optB88-vdW predicts that As substituting for Se (site 2 of 2) in Cd3SSe2 [P31m] (1 in 12) (remark: doubtful) has a total spin magnetic moment of the cell of 0.000 μ_B and a largest single-site spin moment (m<sub>max</sub>) of 0.000 μ_B.

rVV10 predicts that a neutral Cl vacancy (1-fold site) in ICl [Cm] (32-atom cell) has a total spin magnetic moment of the cell of 0.999 μ_B and a largest single-site spin moment (m<sub>max</sub>) of 0.261 μ_B.

rev-vdW-DF2 gives neutral interstitial Ca in CaY<sub>2</sub>Se<sub>4</sub> [P2/m] (28-atom host supercell) (remark: doubtful) a total spin magnetic moment of the cell of 0.332 μ_B and a largest single-site spin moment (m<sub>max</sub>) of 0.030 μ_B.

r2SCAN+D4 gives a neutral F vacancy in CaH<sub>2</sub>F<sub>4</sub> [Fddd] (28-atom host supercell) a total spin magnetic moment of the cell of 1 μ_B and a largest single-site spin moment (m<sub>max</sub>) of 0.336 μ_B.

r2SCAN+rVV10 gives Fe substituting for Ge in α-GeSe [Pnma] (1 in 16) a total spin magnetic moment of the cell of 4 μ_B and a largest single-site spin moment (m<sub>max</sub>) of 3.374 μ_B.

r2SCAN+D3(BJ) gives Bi substituting for Te (site 4 of 4) in HgZn<sub>7</sub>S<sub>4</sub>Te<sub>4</sub> [P3m1] (1 in every 12 substituted) (remark: doubtful) a total spin magnetic moment of the cell of 0.206 μ_B and a largest single-site spin moment (m<sub>max</sub>) of 0.038 μ_B.

HSE gives a neutral In vacancy (site 4 of 5) in In<sub>5</sub>GaAs<sub>3</sub>Sb<sub>3</sub> [P3m1] (36-atom host supercell) (remark: doubtful) a total spin magnetic moment of the cell of 1 μ_B.

r²SCAN predicts that B substituting for Fe in alpha-bismuth ferrite (1 in every 8 substituted) has a total spin magnetic moment of the cell of 5 μ_B and a largest single-site spin moment (m<sub>max</sub>) of 3.890 μ_B.

PBEsol+SOC predicts that W substituting for Zn in ZnTe [P6422] (1 in 12) (remark: doubtful: the moment doesn't fit the electron count, so bands are partly filled on this k-mesh) has a total spin magnetic moment of the cell of 3.346 μ_B, a largest single-site spin moment (m<sub>max</sub>) of 2.125 μ_B and a largest orbital moment magnitude on any atom of 0.170 μ_B.

r2SCAN+D3(BJ)-ATM predicts that a neutral Al vacancy (site 1 of 2) in Sc2Al3N5 [Imm2] (50-atom cell) has a total spin magnetic moment of the cell of 3 μ_B and a largest single-site spin moment (m<sub>max</sub>) of 0.582 μ_B.

GGA-PBEsol gives Bi substituting for Ta in Ta<sub>2</sub>VO<sub>6</sub> [P4<sub>2</sub>/mnm] (1 in every 8 substituted) (remark: not the ground state) a total spin magnetic moment of the cell of 10 μ_B and a largest single-site spin moment (m<sub>max</sub>) of 1.730 μ_B.

DFT-LDA predicts that a neutral vacancy on the gold sublattice (VAu) in rhombohedral Sr4AuN2I [R-3m, rhombohedral] (simulation box of 32 atoms) (remark: doubtful: a missing or small moment may come from starting with too little spin, or none) has a total spin magnetic moment of the cell of 0.000 μ_B and a largest single-site spin moment (m<sub>max</sub>) of 0.000 μ_B.

GGA-PBEsol predicts that Sb substituting for Pb in tetragonal lead titanate [P4mm] (1 in every 8 substituted) (remark: doubtful) has a total spin magnetic moment of the cell of 0.106 μ_B and a largest single-site spin moment (m<sub>max</sub>) of 0.012 μ_B.

AM05 gives a neutral N interstitial in Hf3N2O3 [Cmc21] (32-atom cell) a total spin magnetic moment of the cell of 1 μ_B and a largest single-site spin moment (m<sub>max</sub>) of 0.244 μ_B.

r²SCAN gives vanadium substituting for Ir in Ca<sub>4</sub>IrO<sub>6</sub> [R-3c] (1 in every 4 substituted) a total spin magnetic moment of the cell of 2 μ_B and a largest single-site spin moment (m<sub>max</sub>) of 0.447 μ_B.

GGA-PBEsol gives P substituting for O (3-fold site) in Hf<sub>3</sub>TiO<sub>8</sub> [P-43m] (1 in every 16 substituted) a total spin magnetic moment of the cell of 1 μ_B and a largest single-site spin moment (m<sub>max</sub>) of 0.328 μ_B.